We ran RPBE on rescaled r²SCAN geometries on cleavage fracture on (001) planes in niobium arsenide (#109) (NbAs structure, interlayer spacing of 1.97 Å at the cleavage plane before separation, one face Nb-terminated and the other As-terminated) (remark: not checked against measurements) and found that its unrelaxed cleavage energy (total for both faces) is 3.60 J/m^2 and its maximum traction under rigid separation (estimated at the r2SCAN peak-traction opening) is 25.8 GPa.

We ran r²SCAN+rVV10 on r²SCAN geometries on cleavage fracture on (110) planes in ruthenium oxide (#136) (rutile phase, oxygen termination on both faces, cut through a 0.70 Å interlayer gap) (remark: not checked against measurements; alternating moments, which are left out, would lower it) and found that its unrelaxed cleavage energy (total for both faces) is 3.86 J/m^2 and its maximum traction under rigid separation (estimated at the r2SCAN peak-traction opening) is 33.5 GPa.